DFT results

r²SCAN+rVV10 in VASP run on SiCl4 on unpassivated AlN(10-10), coverage 1.08 per nm², intact (remark: not checked against measurements; at best metastable, as a reacted form is lower in r2SCAN+rVV10) finished: adsorption energy (negative if bound) = -0.77 eV